DFT results

HSE06 run on CdZrGeO5 (C2/c) finished: calculated band gap = 4.4 eV
r2SCAN run on TiNb2CN2 (P-3m1) finished: resistivity from phonons at 300 K (in the basal plane) = 40.85 μΩ cm, resistivity from phonons at 300 K (along c) = 42.43 μΩ cm, electron-phonon coupling constant λ = 1.613, electrons' mean free path at 300 K = 1.724 nm
PBEsol run on Cs2CdSnCl6 (Fm-3m) finished: bulk modulus = 31 GPa
r2SCAN run on Mg3Sc4Cu (P4/mmm) finished: volume = 22 Å³/atom